DFT results

AlB2BiO6 [C2]; r2SCAN shifted to the HSE06 gap + spin-orbit coupling; energy at which direct absorption first reaches 1 per micrometre: 5.36 eV; calculated absorption onset energy minus bandgap: 0.17 eV; energy at which direct absorption first reaches 10 per micrometre: 5.46 eV; direct contribution to the absorption coefficient at 589 nm: 0.00 per μm; theoretical maximum power conversion efficiency of a 0.5 μm thick solar cell from direct absorption: 0.0 %
NaBiCd2Cl8 [P2/m]; r2SCAN+rVV10 shifted to the HSE06 gap; energy at which direct absorption first reaches 1 per micrometre: 4.18 eV; calculated absorption onset energy minus bandgap: 0.18 eV; energy at which direct absorption first reaches 10 per micrometre: 4.27 eV; direct contribution to the absorption coefficient at 589 nm: 0.00 per μm; theoretical maximum power conversion efficiency of a 0.5 μm thick solar cell from direct absorption: 0.0 %
yttrium vanadate [I4_1/amd]; r2SCAN shifted to the HSE06 gap; energy at which direct absorption first reaches 1 per micrometre: 4.85 eV; calculated absorption onset energy minus bandgap: 0.36 eV; energy at which direct absorption first reaches 10 per micrometre: 5.24 eV; direct contribution to the absorption coefficient at 589 nm: 0.00 per μm; theoretical maximum power conversion efficiency of a 0.5 μm thick solar cell from direct absorption: 0.0 %
TlSe-type KInS2 [I4/mcm]; r2SCAN shifted to the HSE06 gap; energy at which direct absorption first reaches 1 per micrometre: 3.29 eV; calculated absorption onset energy minus bandgap: 0.05 eV; energy at which direct absorption first reaches 10 per micrometre: 4.03 eV; direct contribution to the absorption coefficient at 589 nm: 0.00 per μm; theoretical maximum power conversion efficiency of a 0.5 μm thick solar cell from direct absorption: 2.2 %
Cs3NaHg2Cl8 [P-3m1]; r2SCAN+rVV10 shifted to the HSE06 gap; energy at which direct absorption first reaches 1 per micrometre: 4.19 eV; calculated absorption onset energy minus bandgap: 0.01 eV; energy at which direct absorption first reaches 10 per micrometre: 4.70 eV; direct contribution to the absorption coefficient at 589 nm: 0.00 per μm; theoretical maximum power conversion efficiency of a 0.5 μm thick solar cell from direct absorption: 0.0 %
ilmenite nickel titanium trioxide [R-3]; r2SCAN+U shifted to the HSE06 gap; energy at which direct absorption first reaches 1 per micrometre: 4.30 eV; calculated absorption onset energy minus bandgap: 0.01 eV; energy at which direct absorption first reaches 10 per micrometre: 4.53 eV; direct contribution to the absorption coefficient at 589 nm: 0.00 per μm; theoretical maximum power conversion efficiency of a 0.5 μm thick solar cell from direct absorption: 0.0 %
As3BrO6Pb2 [P2_1/m]; r2SCAN shifted to the HSE06 gap; energy at which direct absorption first reaches 1 per micrometre: 4.50 eV; calculated absorption onset energy minus bandgap: 0.13 eV; energy at which direct absorption first reaches 10 per micrometre: 4.97 eV; direct contribution to the absorption coefficient at 589 nm: 0.00 per μm; theoretical maximum power conversion efficiency of a 0.5 μm thick solar cell from direct absorption: 0.0 %
AlHS [Pnnm]; r2SCAN+rVV10 shifted to the HSE06 gap; energy at which direct absorption first reaches 1 per micrometre: 5.03 eV; calculated absorption onset energy minus bandgap: 0.63 eV; energy at which direct absorption first reaches 10 per micrometre: 5.63 eV; direct contribution to the absorption coefficient at 589 nm: 0.00 per μm; theoretical maximum power conversion efficiency of a 0.5 μm thick solar cell from direct absorption: 0.0 %